## ilmenite TiSnO$_{3}$
MS2 results
formation energy: -2.43 eV per atom

## FeInGa2 (space group P21/c)
r2SCAN+rVV10 results
formation energy: -0.01 eV per atom

## Nb3V3O8 (space group P-1)
r2SCAN+U results
formation energy: -2.46 eV per atom

## BaSr3Pd2O6 (space group Pmm2)
r²SCAN results
formation energy: -2.25 eV per atom